With r2SCAN+rVV10 with HSE06 band edges, we obtain for Pm3̄m LaAlO₃(110)/Fm3̄m Xe(110) a valence-band edge of LaAlO₃ above that of Xe of 0.91 eV and a conduction-band edge of LaAlO₃ above that of Xe of -1.19 eV. Calculations on P4̄m2 HgCdTe₂(100) [zincblende (110)]/Fd3̄m ZnAl₂O₄(110) with r2SCAN+rVV10 with HSE06 band edges yield a valence-band edge of HgCdTe₂ above that of ZnAl₂O₄ of 2.70 eV and a conduction-band edge of HgCdTe₂ above that of ZnAl₂O₄ of -2.91 eV. Calculations on P6̄m2 MoP(101̄1) deposited on R3̄c InF₃(0001) with r2SCAN+rVV10 (remark: this method failed a lab check: work of separation) yield a work of separation W_sep of 1.13 J m-2. Calculations on an interfacial Sn_Ge or Sn_Si defect in the Si₀.₅Ge₀.₅/Si(110) heterostructure (1.19×10¹⁴ per cm²) with r2SCAN (remark: the alloy is an ordered stand-in) yield a segregation energy relative to bulk silicon of -0.01 eV, a segregation energy E_seg from the Si₀.₅Ge₀.₅ interior of -0.01 eV, a ΔE for impurity transfer (bulk Si → bulk Si₀.₅Ge₀.₅) of 0.01 eV and a band offset shift (Si₀.₅Ge₀.₅ − Si) of -0.01 eV. With r2SCAN+rVV10, we obtain for Pm-3m YAg(111) on Pmmn CuTe(001) a work of separation W_sep of 2.36 J m-2, a shortest nearest-neighbor distance across the interface of 2.93 Å and an interfacial contact potential of -2.02 eV. With HSE06, we obtain for I-42d AgGaTe2(110) on I-42d AgAlTe2(110), fit 4 (remark: this method missed its lab check) a valence-band edge of AgGaTe₂ above that of AgAlTe₂ of 0.18 eV and a conduction-band edge of AgGaTe₂ above that of AgAlTe₂ of -0.71 eV. Calculations on P63/mmc Ti3Al(0001) on R-3m PdCoO2(0001) with r2SCAN+rVV10 yield a work of separation W_sep of 6.65 J m-2, a shortest nearest-neighbor distance across the interface of 2.58 Å and an interfacial contact potential of -0.12 eV. With r2SCAN+rVV10, we obtain for P6₃/mcm Sc₅Si₃(101̄0) deposited on P4̄m2 AlInP₂(100) [zincblende (110)] (remark: this method failed a lab check: work of separation) a work of separation W_sep of 2.20 J m-2.